Computed values

## bare Cu(111), ordered monolayer of the amine C18H39N (R-NH2 → RNH2*, R = octadecyl), 3.64 molecules per nm², 1 per cell
rev-vdW-DF2 results
remark: this kind of calculation missed its lab check
monolayer thickness (top atom of the uncoated surface to top atom of the molecules, excluding H): 16.0 Å

## unpassivated, adsorbate-free Si(001) surface, 2×1, reaction H2O(g) → OH* + H* (dissociative adsorption; OH goes to the Si atom and H to the Ge atom) at neighbouring atoms of two dimers in one row (bare Si and bare Ge), 2.36 nm² surface cell
rev-vdW-DF2//r2SCAN+rVV10 results
remark: r2SCAN+rVV10 missed its lab check on barriers; the adsorbed state is at another site; the path was followed in a higher electronic state
Ea (relative to the adsorbed state): 0.49 eV